Sc2O3 (C2/m), (100)-oriented surface, 22.5 Å thick by r2SCAN meta-GGA → ⟨dNN⟩ 2.037 Å, extent of the slab's atomic coordinates along the surface normal 21.22 Å, smallest interatomic separation 1.990 Å
Sn2Au7Rb3Cs (R3m) by PET-OMat-S (machine-learned potential) → E_f -0.4 eV atom⁻¹